Calculated properties

TASK predicts that interstitial H near the interface of Al2O3 on As-terminated GaAs(001) (2.4 Å into the GaAs from interface 2, the lower As-terminated (001) face of GaAs against Al2O3, bonded to 1 As at charge +1, bonded to 1 Ga at charge -1) (remark: one site in one model; shallow levels aren't counted; its depth differs with its charge) has a thermodynamically stable charge state for E_F at the GaAs valence band maximum of 1 e and a stable charge state for the Fermi level at the GaAs conduction band minimum of -1 e.